We ran BLYP on a (001) film of LaSe (about 9 Å thick) and found that its density of states within about 0.2 eV of the Fermi level is 0.544 states/eV per atom.
When AlCuNi in P3m1, #156 is calculated with PBE, the density of states within about 0.2 eV of the Fermi level is 0.551 states/eV per atom, the mean Fermi velocity is 4.799 10⁵ m/s, the shear modulus (Hill average) is 51.87 GPa, the Young's modulus (Hill average) is 137.7 GPa, the elastic constant C11 is 203.1 GPa and the elastic constant C12 is 95.57 GPa.
We ran LDA on a film, in (001) orientation, of GeRuTi (film thickness ~12 Å, plane indexed on the ordered lattice, W replacing the outermost Ti atoms) and found that its density of states within about 0.2 eV of the Fermi level is 0.812 states/eV per atom.
When the (100) surface plane of BrClZr in P4/nmm, #129 (4.6 Å thick) is calculated with PBE, the density of states within about 0.2 eV of the Fermi level is 1.061 states/eV per atom.
We ran r2SCAN+SOC on the (110) surface plane of CHf2N2Ti in I4/mmm, #139 (8.9 Å thick) and found that its density of states within about 0.2 eV of the Fermi level is 0.220 states/eV per atom.
When LiHg3 in P63/mmc is calculated with optB86b-vdW, the density of states within about 0.2 eV of the Fermi level is 0.282 states/eV per atom.
When the (110) surface plane of PtRh in P4/mmm, #123 (5.8 Å thick) is calculated with PBE, the density of states within about 0.2 eV of the Fermi level is 1.805 states/eV per atom.
When MoP in P-6m2 is calculated with WC, the density of states within about 0.2 eV of the Fermi level is 0.384 states/eV per atom and the mean Fermi velocity is 6.291 10⁵ m/s.
When the (110) surface plane of beta-tin in I4_1/amd, #141 (6.2 Å thick) is calculated with LDA (VWN) (remark: doubtful), the density of states within about 0.2 eV of the Fermi level is 0.961 states/eV per atom.
We ran PBE on the (10-10) surface of RuIr2NiAl4 in R-3m (6.0 Å film) and found that its density of states within about 0.2 eV of the Fermi level is 0.464 states/eV per atom.
When the (100) surface plane of LaOs2Si2 in I4/mmm, #139 (8.4 Å thick) is calculated with r2SCAN+rVV10, the density of states within about 0.2 eV of the Fermi level is 0.825 states/eV per atom.
We ran PBE on a film, in (001) orientation, of niobium monocarbide (NbC) (~11 Å thick) and found that its density of states within about 0.2 eV of the Fermi level is 0.375 states/eV per atom.